Compound; Symmetry; Case; Theory; Remark; Result
FePtGeSi; P21, no. 4; -; GGA-PBE; doubtful; "cell parameter a 4.722 Å; length of lattice vector b 4.651 Å; cell parameter along the c axis 5.159 Å; density 10.31 g cm⁻³; ⟨dNN⟩ 2.331 Å; conventional-cell β 91.23 deg"
PbCdTe2; R-3m, no. 166; neutral interstitial Pb, supercell of 28 atoms; GGA-PBE; -; maximum displacement of a host atom from its unrelaxed position 2.787 Å